- Ti8Ta2Nb (C2/m): DFT-r2SCAN formation energy from the elements 0.09 eV atom⁻¹
- Mg3Pd4Bi (R-3m): DFT-r2SCAN Bi-site V_zz 1.76 ×10²¹ V/m², EFG asymmetry parameter η at the Bi site 0.00, absolute value of the nuclear quadrupole coupling constant of bismuth 18.0 MHz, highest ν_NQR(Bi) 2.99 MHz
- Sr2Ag3InSb4 (P-4m2): r2SCAN+rVV10 Sr-site V_zz 0.77 ×10²¹ V/m², EFG asymmetry parameter η at the Sr site 0.15, absolute value of the nuclear quadrupole coupling constant of strontium 5.71 MHz, highest ν_NQR(Sr) 0.950 MHz, In-site V_zz -7.24 ×10²¹ V/m², EFG asymmetry parameter η at the In site 0.00
- Tl2Ti2O7 (C2/m): r2SCAN with spin–orbit coupling valence-band spin splitting 0.00 meV, linear-in-k valence-band spin-splitting parameter 0.00 eV Å, magnitude of the conduction-band spin splitting 0.00 meV, k-linear conduction-band spin-splitting coefficient 0.00 eV Å
- V7Ge (Pm-3): DFT-r2SCAN shear modulus 92.1 GPa, modulus of elasticity 239 GPa, Poisson's ratio ν 0.30, crystallographic density D_x 6.69 g/cm3, B 194 GPa, universal anisotropy index A^U 0.00
- Cs3Sm2TbTe6 (C2/m): r2SCAN+rVV10 formation energy from the elements -1.68 eV atom⁻¹
- Zr2FeNiIr2Al2 (P-4m2): DFT-r2SCAN formation energy from the elements -0.74 eV atom⁻¹
- Mg3Al2Se6 (R3): r2SCAN+rVV10 atomic volume 26.1 Å3/atom